DFT results

r2SCAN on r2SCAN+rVV10 geometries run on bare Cu(110), surface Cu atom (bonded to 7 Cu, and to Zn of the adsorbate; level with the adsorbate-free surface's top heavy atom; one of 4 alike) beside the adsorbed product of the step ZnEt2 → ZnEt* + Et*, coverage 0.93 per nm² (remark: the product may have lower forms) finished: ground-state partial charge on Cu from Bader analysis = -0.03 e, QTAIM charge of Cu in the presence of the core hole, including the hole's charge = 0.41 e